Simulation summary

HSE06 run on Ca2SnO4 [No. 55], Ca 2p3/2 core level finished: VBM-referenced binding energy (BE) = 342.19 eV
r2SCAN run on CuAlTeS [No. 9] finished: calculated energy band gap = 1.82 eV
r2SCAN with spin–orbit coupling run on LaB2O4Cl [No. 2], electron carriers (remark: The electrons are so heavy that they may hop rather than move in bands, which the calculation assumes) finished: S (900 K, doping 1e+18 cm⁻³) = -946 μV K⁻¹, S (900 K, doping 1e+19 cm⁻³) = -748 μV K⁻¹, S (900 K, doping 1e+20 cm⁻³) = -549 μV K⁻¹, S (900 K, doping 1e+21 cm⁻³) = -351 μV K⁻¹
r2SCAN with spin–orbit coupling run on CdS [R3m], electrons finished: highest power factor normalised by the relaxation time at 300 K = 1.6 ×10¹⁰ W/(m K² s), highest power factor normalised by the relaxation time at 600 K = 4.4 ×10¹⁰ W/(m K² s), highest power factor normalised by the relaxation time at 900 K = 8.1 ×10¹⁰ W/(m K² s)
r2SCAN with spin–orbit coupling run on LaGaTeO6 [No. 163], hole transport finished: highest power factor normalised by the relaxation time at 300 K = 19 ×10¹⁰ W/(m K² s), highest power factor normalised by the relaxation time at 600 K = 21 ×10¹⁰ W/(m K² s), highest power factor normalised by the relaxation time at 900 K = 20 ×10¹⁰ W/(m K² s)
r2SCAN+U run on KNiH9C2O10 [No. 2] finished: cell volume per atom = 8.9 A^3/atom
HSE06 run on Ba5B4O10F2 [No. 15] finished: electronic contribution to the dielectric constant = 2.83, index of refraction = 1.68, birefringence magnitude = 0.023, sub-bandgap reflectance = 0.065, electronic polarizability α_e = 28.6 Å³ per formula unit
r2SCAN+U run on Nd3FeO6 [No. 36] finished: first moment of the normalized neodymium partial phonon density of states = 144 cm^-1, first moment of the normalized iron partial phonon density of states = 273 cm^-1, first moment of the normalized oxygen partial phonon density of states = 393 cm^-1
r2SCAN run on ordered ScSe0.25S0.75 [No. 194] finished: a-axis plasma energy = 3.2 eV, c-axis plasma frequency = 2.2 eV
HSE06 with spin–orbit coupling run on MgSiAsP [No. 24], electron carriers finished: highest power factor normalised by the relaxation time at 300 K = 4.7 ×10¹⁰ W/(m K² s), highest power factor normalised by the relaxation time at 600 K = 16 ×10¹⁰ W/(m K² s), highest power factor normalised by the relaxation time at 900 K = 34 ×10¹⁰ W/(m K² s)
r2SCAN run on MgHgZn2S4 [No. 121] finished: electron–LO-phonon coupling constant α_e = 0.777, polaronic binding energy of a conduction electron = 26 meV, polaron effective mass m*_p (electron) = 0.24 mₑ, Fröhlich coupling constant α for holes = 1.53, E_b (hole polaron) = 51 meV, m* (hole polaron) = 1.0 mₑ
r2SCAN run on Sc2Se [No. 63] finished: phonon energy at 50% accumulation of the 77 K electrical resistivity = 16 meV
PBEsol run on Ca3Pd2Ga2 [No. 57] finished: Tc with μ* = 0.10 = 0.00 K, Tc with μ* = 0.16 = 0.00 K
r2SCAN+U run on cubic KMnF3 (remark: has imaginary modes) finished: softest phonon mode frequency (negative if unstable) = -56 cm^-1, frequency of the highest phonon mode = 516 cm^-1, maximum ω_LO(Γ) = 500 cm^-1
HSE06 run on Y3Mn2Sb3O14 [R-3m] finished: electronic contribution to the dielectric constant = 3.85, index of refraction = 1.96, birefringence magnitude = 0.004, sub-bandgap reflectance = 0.105, electronic polarizability α_e = 31.7 Å³ per formula unit
HSE06 with spin–orbit coupling run on ordered In1.5Ga0.5O3 [No. 206], electron carriers finished: S (300 K, doping 1e+18 cm⁻³) = -305 μV K⁻¹, S (300 K, doping 1e+19 cm⁻³) = -129 μV K⁻¹, S (300 K, doping 1e+20 cm⁻³) = -34 μV K⁻¹